First-principles data

According to r²SCAN, SnGa$_{2}$Mg$_{5}$ (I4/mcm) has a theoretical band gap including spin-orbit coupling of 0.00 eV.

At the r²SCAN level, Hf$_{4}$GeAs$_{3}$ (P$\bar{3}$m1) shows a theoretical band gap including spin-orbit coupling of 0.00 eV.

According to r2SCAN+rVV10, La$_{2}$SiTe (R$\bar{3}$m) has a theoretical band gap including spin-orbit coupling of 0.00 eV.

At the r²SCAN level, SnRhPd$_{2}$ (P4/mmm) shows a theoretical band gap including spin-orbit coupling of 0.00 eV.

According to HSE, ordered AuSb$_{0.5}$As$_{0.5}$ (R$\bar{3}$m) has a theoretical band gap including spin-orbit coupling of 0.00 eV.

At the r²SCAN level, AuPdCaSr (Amm2) shows a theoretical band gap including spin-orbit coupling of 0.00 eV.

At the r²SCAN level, Sn$_{4}$PtPd$_{2}$ (C2/m) shows a theoretical band gap including spin-orbit coupling of 0.00 eV.

According to r²SCAN, ordered Ba$_{0.5}$Ca$_{0.5}$Sn (Cmcm) has a theoretical band gap including spin-orbit coupling of 0.00 eV.

At the HSE level, ordered Ga$_{0.5}$Al$_{0.5}$Bi (R3m) shows a theoretical band gap including spin-orbit coupling of 0.00 eV.

According to r²SCAN, MgAu2Al (Fm-3m) has a theoretical band gap including spin-orbit coupling of 0.00 eV.

At the r²SCAN level, AlIr$_{2}$NbLa (I$\bar{4}$m2) shows a theoretical band gap including spin-orbit coupling of 0.00 eV.

According to r²SCAN, Ni$_{4}$TaMg (F$\bar{4}$3m) has a theoretical band gap including spin-orbit coupling of 0.00 eV.

At the r²SCAN level, Sn$_{2}$YCa (Pmc2$_{1}$) shows a theoretical band gap including spin-orbit coupling of 0.00 eV.

According to r2SCAN+rVV10, Bi$_{4}$Sn$_{2}$In$_{5}$ (P2/m) has a theoretical band gap including spin-orbit coupling of 0.00 eV.

According to r²SCAN, La3Rh4Sn2 (C2/m) has a theoretical band gap including spin-orbit coupling of 0.00 eV.

According to r²SCAN, Ba2Au2In (Cmmm) has a theoretical band gap including spin-orbit coupling of 0.00 eV.